Simulation summary

Within r2SCAN+rVV10, TiSnO4 in Cmmm is found to have a magnetic moment of 0.00 μB/atom.
Within r2SCAN meta-GGA, tetragonal Er2 Li1 Ni2 in P4/mbm (remark: 4f moments left out) is found to have a magnetic moment of 0.00 μB/atom.
Within DFT (PBEsol), ThRhC2 in Amm2 is found to have a magnetic moment of 0.00 μB/atom.
monoclinic La1 O4 Ta1 in C2/c was studied in r2SCAN meta-GGA, where its magnetic moment equals 0.00 μB/atom.
rhombohedral Hg1 S6 Ti1 Zr2 in R3̄m was studied in r2SCAN meta-GGA, where its magnetic moment equals 0.00 μB/atom.
tetragonal B1 Bi1 Pt3 in P4mm was studied in DFT (PBE), where its magnetic moment equals 0.00 μB/atom.
orthorhombic Li1 Ru1 Y2 in Amm2 was studied in r2SCAN+rVV10, where its magnetic moment equals 0.00 μB/atom.
Within r2SCAN meta-GGA, wurtzite BP is found to have a magnetic moment of 0.00 μB/atom.
trigonal Gd2 I2 Pb1 in P3̄m1 was studied in r2SCAN+rVV10, where its magnetic moment equals 0.00 μB/atom.
zinc-blende BeS in F4̄3m was studied in r2SCAN+rVV10, where its magnetic moment equals 0.00 μB/atom.
wurtzite GaAs in P63mc was studied in r2SCAN meta-GGA, where its magnetic moment equals 0.00 μB/atom.
SrZn2As2 in P-3m1 was studied in r2SCAN meta-GGA, where its magnetic moment equals 0.00 μB/atom.